Simulation summary

| Formula | Case | Theory | Remark | Relative energy of the reversed state (initial state = 0, dopants not redistributed) [meV per formula unit] | Ps along c (ΔP/2) [μC/cm2] |
|---|---|---|---|---|---|
| Mg- and Mo-codoped o-ZrO₂ (Pca2₁), Mg at 3.12% and Mo at 3.12% of the cation sublattice | mechanically free, single SQS configuration Zr₃₀MgMoO₆₄, uniform polarization flip, spacer layers turn polar and polar layers turn into spacers | DFT-r2SCAN | not checked against measurements | -2.0 | 49.0 |